Simulation summary

near-interface Si dangling bond (back bonds: 2 Si, 1 O) in SiO2 on Si(001) (1.2 Å into the Si from interface 1, total charge 0, reaction: Si• + H2O → Si-OH + H) was studied in RPBE (remark: one path at one site in one model; the released atom ends up bonded, not free; an end point may not be fully relaxed; more than one step, with one saddle converged; the path dips below its start; not checked against measurements), where its forward reaction barrier equals 0.49 eV. near-interface Ge dangling bond (back bonds: 2 Ge, 1 O) in GeO2 on Ge(001) (0.9 Å into the Ge from interface 1, total charge +1, reaction: Ge-H → bare Ge + H in a nearby bond) was studied in r2SCAN (remark: one path at one site in one model; more than one step, with one saddle converged; a carrier stays in the bands, so the reacting atoms have another charge; not checked against measurements), where its forward reaction barrier equals 1.80 eV and its reverse barrier equals 0.56 eV. regular In-O bond near the a-Al2O3/a-In3GaZn2O8 interface (1.7 Å into the amorphous In3GaZn2O8 from interface 1, total charge 0, reaction: In-O + H2 → In-H + H-O) was studied in HISS (remark: one path at one site in one model; not checked against measurements), where its forward reaction barrier equals 0.53 eV, its reverse barrier equals 0.12 eV and its ΔE_rxn equals 0.40 eV. near-interfacial V_O in an amorphous HfO2/Al2O3 bilayer, both layers amorphous (1.9 Å into the amorphous Al2O3 from interface 1, total charge +1, reaction: H in the O vacancy → the vacancy + H on a nearby anion) was studied in HISS (remark: one path at one site in one model; not checked against measurements), where its forward reaction barrier equals 3.67 eV, its reverse barrier equals 1.19 eV and its ΔE_rxn equals 2.48 eV.